First-principles data

Crystal  Symmetry  Theory  Result  observed
Rb$_3$Tl$_2$NpSe$_6$  #12  r²SCAN+rVV10  average Bader volume per Rb atom 28.5 Å3; average Bader volume per Tl atom 24.1 Å3; average Bader volume per Np atom 20.6 Å3; average Bader volume per Se atom 36.3 Å3  -
Ag$_3$ReCl$_7$  #8  r²SCAN+rVV10  conduction-band effective mass 2.60 mₑ  -
Sc2MgHfP4  P2/m, no. 10  r²SCAN  Sc 3d orbital occupancy per atom 1.8; Hf 5d orbital occupancy per atom 2.9; P 3p orbital occupancy per atom 4.2; occupied P 3p band centre relative to E$_F$ -2.66 eV  -
CaZrO$_3$  #63  r²SCAN shifted to the HSE06 gap  n(0) 2.00; ε$_{inf}$ 3.99; real part of the complex refractive index at 589 nm 2.03; long-wavelength birefringence 0.096; birefringence at 589 nm 0.104; Abbe number V$_d$ 38  CaZrO3 (orthorhombic perovskite, Pnma): refractive index 2.06 (at 589 nm, greatest principal value)
RbYSeS  #186  r²SCAN+rVV10  in-plane electron effective mass m*$_{ab}$ 0.54 mₑ; m$_e$*[001] 0.68 mₑ  -
LaPtZnGe$_2$  #129  r²SCAN  average Bader volume per La atom 21.9 Å3; average Bader volume per Pt atom 23.1 Å3; average Bader volume per Zn atom 16.6 Å3; average Bader volume per Ge atom 18.5 Å3  -
BaMgRuGa2  P4/mmm  r²SCAN  Im ε$_{inter}$ at ħω = 3 eV 15; Im ε$_{inter}$ at ħω = 5 eV 6.6  -
LaRhPtIn  #187  r²SCAN  La 5d orbital occupancy per atom 2.1; occupied La 5d band centre relative to E$_F$ -2.51 eV; La 4f orbital occupancy per atom 0.2; occupied La 4f band centre relative to E$_F$ -1.95 eV; Rh 4d orbital occupancy per atom 8.5; occupied Rh 4d band centre relative to E$_F$ -1.81 eV  -
BaSr$_2$Cr$_2$O$_8$  #5  HSE06  max abs(m) in Cr atomic spheres 0.78 μ_B  -
RhPt$_{12}$Ga$_3$  #123  r²SCAN  V$_{zz}$ at the Rh nucleus 2.25 ×10²¹ V/m²; electric field gradient asymmetry η at the rhodium nucleus 0.00  -
Cs$_3$Cu$_2$Cl$_5$  #62  r²SCAN+rVV10  density of states effective mass for electrons 0.42 mₑ; effective density of states in the conduction band at room temperature 6.9e+18 cm⁻³; energy separation between the two lowest conduction bands 0.77 eV; valence band DOS mass 21 mₑ; 300 K effective density of valence-band states N$_V$ 2.4e+21 cm⁻³; splitting of the top two valence bands 0.00 eV  -
La$_5$AgAu$_4$  #123  r²SCAN  spectral position of the reflectivity minimum 700 nm; reflectivity at the dip 55 %  -